Calculations on interstitial O in K3MnCrO8 in R3m with r2SCAN with HSE06 band edges yield a transition level above valence band (+1/0) of 0.89 eV and a transition level below conduction band (+1/0) of 1.16 eV. With DFT-HSE06, we obtain for a tellurium antisite on the arsenic site in ZnInAsTe in R3m a transition level above valence band (+1/0) of 1.01 eV and a transition level below conduction band (+1/0) of 0.00 eV. Calculations on phosphorus on the silicon site in beta-MoSi2 with r2SCAN with HSE06 band edges yield a transition level above valence band (+1/0) of 0.54 eV and a transition level below conduction band (+1/0) of 0.00 eV. With r2SCAN with HSE06 band edges, we obtain for interstitial hydrogen in scheelite-type SrCrO4 a transition level above valence band (+1/0) of 2.61 eV and a transition level below conduction band (+1/0) of 1.24 eV. With DD-RSH-CAM, we obtain for interstitial Si in sillimanite (Al2SiO5) in Pnma a transition level above valence band (+4/+3) of 4.55 eV, a transition level below conduction band (+4/+3) of 5.00 eV, a transition level above valence band (+1/0) of 6.27 eV, a transition level below conduction band (+1/0) of 3.28 eV, a transition level above valence band (0/-3) of 8.08 eV and a transition level below conduction band (0/-3) of 1.47 eV. With DD-RSH-CAM, we obtain for Cl on O's site in LiTaO2 in P63/mmc (remark: further charges may be stable) a transition level above valence band (+1/0) of 2.18 eV, a transition level below conduction band (+1/0) of 0.77 eV, a transition level above valence band (0/-1) of 2.31 eV and a transition level below conduction band (0/-1) of 0.64 eV. With PBE0, we obtain for Cu on Zn's site next to In on Zn's site in wurtzite ZnO in P63mc a transition level above valence band (+1/0) of 2.66 eV. With DFT-HSE06, we obtain for the oxygen vacancy in CaLu2O4 in Pnma (direct coordinates 0.49 0.25 0.29, Wyckoff symbol 4c) (remark: further charges may be stable) a transition level above valence band (+2/+1) of 3.03 eV, a transition level below conduction band (+2/+1) of 2.32 eV, a transition level above valence band (+1/0) of 3.97 eV and a transition level below conduction band (+1/0) of 1.38 eV. With DFT-HSE06, we obtain for lithium on the magnesium site in La2MgZnTe5 in Cmc21 a transition level above valence band (0/-1) of 0.02 eV and a transition level below conduction band (0/-1) of 1.36 eV. Calculations on Mo on Mg's site in Mg2Mo3O8 in P63mc (site 2b at 1/3 2/3 0.39) with DFT-HSE06 (remark: further charges may be stable) yield a transition level above valence band (+3/+2) of 0.18 eV, a transition level below conduction band (+3/+2) of 1.72 eV, a transition level above valence band (+2/+1) of 0.70 eV and a transition level below conduction band (+2/+1) of 1.20 eV. With DFT-HSE06, we obtain for N on O's site in C10H10Na2O8S2 in P21/c (site 4e at 0.18 0.61 0.84) a transition level above valence band (+1/0) of 0.81 eV, a transition level below conduction band (+1/0) of 2.93 eV, a transition level above valence band (0/-1) of 2.40 eV and a transition level below conduction band (0/-1) of 1.34 eV. With DFT-r2SCAN, we obtain for a complex of the oxygen vacancy and zinc on the copper site in Cu2O in Pn-3m a transition level above valence band (+1/0) of 0.63 eV and a transition level above valence band (0/-1) of 0.95 eV. With DD-RSH-CAM, we obtain for the oxygen vacancy in orthorhombic cordierite Mg2Al4Si5O18 (Wyck. pos. 16m, x/a = 0.08, y/b = 0.06, z/c = 0.15) a transition level above valence band (+2/0) of 5.45 eV, a transition level below conduction band (+2/0) of 4.43 eV, a transition level above valence band (0/-1) of 9.32 eV and a transition level below conduction band (0/-1) of 0.57 eV. With r2SCAN+rVV10 with HSE06 band edges, we obtain for the molybdenum vacancy in MoSeS in P-3m1 (remark: further charges may be stable) a transition level above valence band (+1/0) of 0.04 eV, a transition level below conduction band (+1/0) of 1.25 eV, a transition level above valence band (0/-1) of 0.37 eV, a transition level below conduction band (0/-1) of 0.92 eV, a transition level above valence band (-1/-2) of 0.81 eV and a transition level below conduction band (-1/-2) of 0.48 eV. Calculations on a native sulfur interstitial in AsSF in P21/m with r2SCAN+rVV10 with HSE06 band edges (remark: further charges may be stable) yield a transition level above valence band (+2/0) of 0.11 eV, a transition level below conduction band (+2/0) of 3.33 eV, a transition level above valence band (0/-2) of 2.52 eV and a transition level below conduction band (0/-2) of 0.93 eV. Calculations on antimony on the tin site in Hf3SnO8 in P2 with r2SCAN with HSE06 band edges yield a transition level above valence band (+1/-1) of 3.86 eV and a transition level below conduction band (+1/-1) of 1.65 eV. With DFT-HSE06, we obtain for C on As's site in SrCa8As6 in R-3 a transition level above valence band (+1/0) of 0.31 eV, a transition level below conduction band (+1/0) of 1.74 eV, a transition level above valence band (0/-1) of 1.01 eV and a transition level below conduction band (0/-1) of 1.03 eV. Calculations on interstitial hydrogen in MgCd2Te3 in Cc with r2SCAN+rVV10 with HSE06 band edges yield a transition level above valence band (+1/-1) of 1.09 eV and a transition level below conduction band (+1/-1) of 1.06 eV. With r2SCAN with HSE06 band edges, we obtain for Pd on Cu's site in CuPdSbS3 in P212121 a transition level above valence band (0/-1) of 0.78 eV and a transition level below conduction band (0/-1) of 0.57 eV. With r2SCAN with HSE06 band edges, we obtain for interstitial H in Y3CuO6 in P-1 a transition level above valence band (+1/0) of 1.45 eV and a transition level below conduction band (+1/0) of 0.81 eV. With DFT-HSE06, we obtain for the oxygen vacancy in LiNbO2 in R3m (at (0, 0, 0.59), Wyckoff 3a) a transition level above valence band (0/-1) of 1.77 eV, a transition level below conduction band (0/-1) of 0.68 eV, a transition level above valence band (-1/-2) of 2.31 eV and a transition level below conduction band (-1/-2) of 0.14 eV. Calculations on sulfur on the oxygen site in epsilon-Bi2O3 (8e site (0.13, 0.06, 0.83)) with DD-RSH-CAM (remark: further charges may be stable) yield a transition level above valence band (+4/+3) of 0.07 eV, a transition level below conduction band (+4/+3) of 3.88 eV, a transition level above valence band (+3/+2) of 1.14 eV, a transition level below conduction band (+3/+2) of 2.80 eV, a transition level above valence band (+2/0) of 1.95 eV and a transition level below conduction band (+2/0) of 1.99 eV. Calculations on Al on Hf's site in Hf3ZrO8 in P1 (site 1a at 0 0 0) with DFT-HSE06 yield a transition level above valence band (+1/-1) of 1.24 eV and a transition level below conduction band (+1/-1) of 4.54 eV. With r2SCAN+rVV10 with HSE06 band edges, we obtain for interstitial Hg in Hg2GeO4 in Fddd (remark: further charges may be stable) a transition level above valence band (+2/0) of 1.92 eV and a transition level below conduction band (+2/0) of 0.37 eV.